First-principles data

r2SCAN meta-GGA predicts that H_i at the CoSi₂(001)/Si(001) interface, half plane of Co (impurity sheet density 1.69×10¹⁴ cm⁻²) (remark: an idealized interface; this method failed its lab check) has an electron barrier of 0.55 eV and a hole barrier of 0.23 eV.